Crystal, Symmetry, System, Functional, Remark, Defect formation energy E^f for a mid-gap Fermi level [eV]
Zr3Y4O12, "P-1, No. 2", "Tm replacing Y, Wyckoff 2i, x = 0.3, y = 0.13, z = 0.61, growth conditions giving the defect its lowest formation energy", r2SCAN with HSE06 band edges, -, 0.11
SnBa2, "Pnma, No. 62", "Sr replacing Ba, 4c site at fractional coordinates (0.15, 0.25, 0.58), growth optimized for forming this defect", r2SCAN with HSE06 band edges, -, -0.02
TiS2, R-3m, "O on S's site, in the growth that favours it most", r2SCAN+rVV10 with HSE06 band edges, -, 0.46
chalcopyrite copper gallium diselenide, "I-42d, No. 122", "Ga vacancy, Δμ at the growth limit of lowest defect ΔH_f", r2SCAN with HSE06 band edges, further charges may be stable, 1.46
Ca2Ge7O16, P-4b2, "interstitial O, in the growth that favours it most", r2SCAN with HSE06 band edges, -, 2.87
MgTi2O2(PO4)2, P21/c, "Al on Mg's site, in the growth that favours it most", r2SCAN with HSE06 band edges, further charges may be stable, -0.93
ZrHfCa2O6, "P2_1/c, No. 14", "Li replacing Ca, Δμ at the growth limit of lowest defect ΔH_f", r2SCAN with HSE06 band edges, -, 0.00
YPSe3S, "P-1, No. 2", "Mg replacing Y, Δμ at the growth limit of lowest defect ΔH_f", r2SCAN+rVV10 with HSE06 band edges, further charges may be stable, 0.92